Simulation summary

orthorhombic YPt₂GaGe (#67), spin-restricted
functional: r2SCAN
volume: 18.3 Å^3/atom

tetragonal Mg₈Mn₂Ge₅ (#87)
functional: r²SCAN+rVV10
largest atomic magnetic moment: 4.11 μB
saturation magnetisation μ_0M_s: 0.00 T
ferromagnetic stabilization energy relative to the lowest competing magnetic order: -180 meV per magnetic atom